Within r2SCAN+rVV10, a 2-atom Re nanocluster on a bare rutile TiO2(110) support (most stable 3D or vertical isomer) (remark: the heaped form may be barely stable, or a saddle; depends on the slab's thickness) is found to have a minimum Re–Re distance within the cluster of 2.14 Å, a shortest interatomic distance to O in the surface of 2.06 Å, an overall charge state of the cluster from Bader charge analysis of 0.99 e, a Σm_Hirshfeld over the cluster atoms (spin only) of 1.2 μB and an adhesion energy relative to the free cluster frozen in its supported geometry (positive = bound) of 3.96 eV.